DFT results

According to HSE, Na2PbBr4 in C2/m has a mean distance from the Na site to its 7 nearest neighbours of 3.237 Å.